First-principles data

NbPdPt (Imm2), at the lattice parameters of NbCoPd
functional: HSE06 hybrid DFT
remark: doubtful
average DOS within approximately ±0.2 eV of the Fermi level: 0.387 states/eV per atom
⟨vF⟩: 5.813 10⁵ m/s

AuNi4Zr (F-43m)
functional: DFT-LDA
average DOS within approximately ±0.2 eV of the Fermi level: 0.613 states/eV per atom

Rh5Ta3 (Cmmm), +1.6% biaxial strain parallel to (001)
functional: BEEF-vdW
average DOS within approximately ±0.2 eV of the Fermi level: 0.849 states/eV per atom
total energy per atom referenced to zero strain: 5.553 meV atom⁻¹
avg. in-plane stress (+ = tension): 3.691 GPa

Mo2NbTaW4 (P-4m2)
functional: r2SCAN+D3(BJ)
average DOS within approximately ±0.2 eV of the Fermi level: 0.391 states/eV per atom

Al3AsGaN3 (P3m1), -2.4% biaxial strain parallel to (0001)
functional: LAK
average DOS within approximately ±0.2 eV of the Fermi level: 0.173 states/eV per atom

Au5Sc (P4/mmm)
functional: MS2
average DOS within approximately ±0.2 eV of the Fermi level: 0.360 states/eV per atom

AlBCr2 (P6_3/mmc)
functional: PBEsol+SOC
average DOS within approximately ±0.2 eV of the Fermi level: 0.884 states/eV per atom

B2NbV (Amm2)
functional: r2SCAN+SOC
average DOS within approximately ±0.2 eV of the Fermi level: 0.278 states/eV per atom
⟨vF⟩: 4.421 10⁵ m/s
directionally averaged bare plasma frequency: 4.148 eV
direction-averaged resistivity scaling figure of merit (ρ0λ): 14.60 10⁻¹⁶ Ω m²

C3NbSiW (P3m1), -1.6% biaxial strain parallel to (10-10)
functional: HSE06 hybrid DFT
average DOS within approximately ±0.2 eV of the Fermi level: 0.291 states/eV per atom
total energy per atom referenced to zero strain: 9.814 meV atom⁻¹
avg. in-plane stress (+ = tension): -7.891 GPa

As2Ga3N (Imm2)
functional: HSE06 hybrid DFT
average DOS within approximately ±0.2 eV of the Fermi level: 0.010 states/eV per atom

Ge3LaRh (I4mm), at the lattice parameters of LaCoGe3
functional: mBEEF
average DOS within approximately ±0.2 eV of the Fermi level: 0.299 states/eV per atom

In2Sn2Te5 (Cm)
functional: HSE06 hybrid DFT
average DOS within approximately ±0.2 eV of the Fermi level: 0.124 states/eV per atom

AlIr (Pm), at the lattice parameters of AgAl
functional: r2SCAN meta-GGA
remark: doubtful: the average over energy may be far from the value at the Fermi level itself, and can even change the other way
average DOS within approximately ±0.2 eV of the Fermi level: 0.352 states/eV per atom

ScTa3Nb4 (P4/mmm)
functional: HISS
average DOS within approximately ±0.2 eV of the Fermi level: 1.086 states/eV per atom

Y2In (P63/mmc), -1.2% uniaxial strain along [1-100]
functional: vdW-DF3-opt2
average DOS within approximately ±0.2 eV of the Fermi level: 1.448 states/eV per atom

GeNZr2 (P6_3/mmc)
functional: r2SCAN meta-GGA
average DOS within approximately ±0.2 eV of the Fermi level: 0.398 states/eV per atom

CHf3N2Zr (I4mm), at the lattice parameters of Hf3NbCN2
functional: SG4
average DOS within approximately ±0.2 eV of the Fermi level: 0.471 states/eV per atom

MnP-type PW (Pnma), +4.5% biaxial strain parallel to (001)
functional: vdW-DF3-opt2
average DOS within approximately ±0.2 eV of the Fermi level: 0.522 states/eV per atom
total energy per atom referenced to zero strain: 48.38 meV atom⁻¹
avg. in-plane stress (+ = tension): 11.08 GPa

NiSc (Pm-3m)
functional: r2SCAN+SOC
average DOS within approximately ±0.2 eV of the Fermi level: 0.650 states/eV per atom

Ni2ScZr (Fm-3m), at the lattice parameters of ScZrRu2
functional: r2SCAN meta-GGA
average DOS within approximately ±0.2 eV of the Fermi level: 0.856 states/eV per atom
⟨vF⟩: 4.118 10⁵ m/s
largest local spin magnetic moment μ_spin: 0.000 Bohr magnetons
directionally averaged bare plasma frequency: 5.346 eV
direction-averaged resistivity scaling figure of merit (ρ0λ): 7.886 10⁻¹⁶ Ω m²

BaNiPF (P4/nmm), +1.6% biaxial strain in the (001) plane, other dimensions held
functional: DFT-LDA
average DOS within approximately ±0.2 eV of the Fermi level: 0.415 states/eV per atom

Ir2PbSc (Fm-3m)
functional: HSE06 hybrid DFT
average DOS within approximately ±0.2 eV of the Fermi level: 0.227 states/eV per atom
spin polarization near EF: 88.72 %
largest local spin magnetic moment μ_spin: 0.585 Bohr magnetons

CHf2S (R-3m)
functional: rSCAN
average DOS within approximately ±0.2 eV of the Fermi level: 0.296 states/eV per atom
⟨vF⟩: 4.387 10⁵ m/s

CoPt7 (I4/mmm)
functional: optB86b-vdW
average DOS within approximately ±0.2 eV of the Fermi level: 1.453 states/eV per atom
spin polarization near EF: -25.12 %
largest local spin magnetic moment μ_spin: 2.023 Bohr magnetons